Li2CdSiTe4 [No. 121] by r²SCAN+rVV10 => K_0 31 GPa
Mn4Ni2PdCu9 [No. 123] by r²SCAN => K_0 147 GPa
antiperovskite Mn3PtN [Pm-3m] by r²SCAN => K_0 140 GPa
GeF4 [No. 217] by r²SCAN => K_0 10 GPa
Nb2CN [P63/mmc] by GGA-PBEsol => K_0 323 GPa
Mn2Cu [No. 69] by r²SCAN => K_0 97 GPa
CdTeO2F2 [No. 63] by r²SCAN => K_0 55 GPa
CoCrF7 [No. 1] by r²SCAN+U+rVV10 => K_0 25 GPa